Calculated properties

[HSE06 under pressure (with r2SCAN+rVV10's cells and pressures)] TlK₅P₂S (Imm2): volume deformation potential a_V of the HSE06 gap = -2.29 eV, dE_g/d ln V of the lowest direct gap (HSE06) = -2.74 eV
[HSE06 under pressure (with r2SCAN's cells and pressures)] InNaRb₂P₂ (Ibam): volume deformation potential a_V of the HSE06 gap = -3.77 eV, dE_g/d ln V of the lowest direct gap (HSE06) = -4.27 eV
[HSE06 under pressure (with r2SCAN+rVV10's cells and pressures)] NaK₂S₃ (Amm2): volume deformation potential a_V of the HSE06 gap = 0.57 eV, dE_g/d ln V of the lowest direct gap (HSE06) = 0.06 eV
[HSE06 under pressure (with r2SCAN's cells and pressures)] TiGaCu₃Se₄ (P4̄3m): volume deformation potential a_V of the HSE06 gap = 5.56 eV, dE_g/d ln V of the lowest direct gap (HSE06) = 5.56 eV
[HSE06 under pressure (with r2SCAN+rVV10's cells and pressures)] IrAgRb₂Cl₆ (Fm3̄m): volume deformation potential a_V of the HSE06 gap = -0.49 eV, dE_g/d ln V of the lowest direct gap (HSE06) = -0.49 eV
[HSE06 under pressure (with r2SCAN's cells and pressures)] Cu3TaTe4 (P-43m): volume deformation potential a_V of the HSE06 gap = 1.84 eV, dE_g/d ln V of the lowest direct gap (HSE06) = 0.84 eV
[HSE06, on r2SCAN's cells] KAsO₂ (potassium metaarsenite) (Ibam): volume deformation potential a_V of the HSE06 gap = 1.82 eV, pressure derivative of the HSE06 energy gap = -78.9 meV per GPa
[HSE06 under pressure (with r2SCAN+rVV10's cells and pressures)] OsCs₂O₄Cl₂ (R3m): volume deformation potential a_V of the HSE06 gap = -1.68 eV, dE_g/d ln V of the lowest direct gap (HSE06) = -1.74 eV
[HSE06 under pressure (with r2SCAN's cells and pressures)] RbCsTe (Pnma): volume deformation potential a_V of the HSE06 gap = -3.04 eV, dE_g/d ln V of the lowest direct gap (HSE06) = -3.04 eV
[HSE06, on r2SCAN's cells] BaSr3SiI4 (C2/m): volume deformation potential a_V of the HSE06 gap = 3.09 eV, pressure derivative of the HSE06 energy gap = -192.1 meV per GPa
[HSE06 under pressure (with r2SCAN's cells and pressures)] Li₂ZrN₂ (lithium zirconium nitride) (P3̄m1): volume deformation potential a_V of the HSE06 gap = -0.46 eV, dE_g/d ln V of the lowest direct gap (HSE06) = 0.09 eV
[HSE06 under pressure (with r2SCAN's cells and pressures)] AgCs₂F₅ (C2/m): volume deformation potential a_V of the HSE06 gap = -1.61 eV, dE_g/d ln V of the lowest direct gap (HSE06) = -1.70 eV
[HSE06, on r2SCAN's cells] scheelite-type AgTcO4 (I41/a): volume deformation potential a_V of the HSE06 gap = 5.77 eV, pressure derivative of the HSE06 energy gap = -114.3 meV per GPa
[HSE06 under pressure (with r2SCAN+rVV10's cells and pressures)] Cs2OsO4Br2 (R3m): volume deformation potential a_V of the HSE06 gap = -1.05 eV, dE_g/d ln V of the lowest direct gap (HSE06) = -1.22 eV
[HSE06, on r2SCAN's cells] Ca₈Se₇ (Fm3̄m): volume deformation potential a_V of the HSE06 gap = 0.95 eV, pressure derivative of the HSE06 energy gap = -20.4 meV per GPa
[HSE06 under pressure (with r2SCAN's cells and pressures)] Au₃Na₂KAs₂ (R3̄m): volume deformation potential a_V of the HSE06 gap = 4.70 eV, dE_g/d ln V of the lowest direct gap (HSE06) = 5.26 eV
[HSE06 under pressure (with r2SCAN's cells and pressures)] tetragonal AuCsI₃ (I4/mmm): volume deformation potential a_V of the HSE06 gap = 4.72 eV, dE_g/d ln V of the lowest direct gap (HSE06) = 4.48 eV
[HSE06 under pressure (with r2SCAN's cells and pressures)] CsLi2BP2 (I4/mmm): volume deformation potential a_V of the HSE06 gap = 0.87 eV, dE_g/d ln V of the lowest direct gap (HSE06) = 0.78 eV
[HSE06 under pressure (with r2SCAN+rVV10's cells and pressures)] CuCs₅As₂ (R3̄m): volume deformation potential a_V of the HSE06 gap = 1.35 eV, dE_g/d ln V of the lowest direct gap (HSE06) = 0.44 eV
[HSE06 under pressure (with r2SCAN's cells and pressures)] Li₃Cs₃As₂ (R3̄m): volume deformation potential a_V of the HSE06 gap = -3.31 eV, dE_g/d ln V of the lowest direct gap (HSE06) = -3.64 eV
[HSE06 under pressure (with PBEsol's cells and pressures)] Cd₂Rb₂Br₅Cl (P4/m): volume deformation potential a_V of the HSE06 gap = -3.60 eV, dE_g/d ln V of the lowest direct gap (HSE06) = -3.48 eV
[HSE06 under pressure (with r2SCAN's cells and pressures)] Ca₂C₃ (P2₁/c): volume deformation potential a_V of the HSE06 gap = -0.12 eV, dE_g/d ln V of the lowest direct gap (HSE06) = 0.28 eV
[HSE06 under pressure (with r2SCAN+rVV10's cells and pressures)] Sb₂Te₂S (Pm): volume deformation potential a_V of the HSE06 gap = 3.76 eV, dE_g/d ln V of the lowest direct gap (HSE06) = 2.63 eV
[HSE06 under pressure (with r2SCAN+rVV10's cells and pressures)] InAgRb₂Cl₆ double perovskite (Fm3̄m): volume deformation potential a_V of the HSE06 gap = 1.24 eV, dE_g/d ln V of the lowest direct gap (HSE06) = 1.24 eV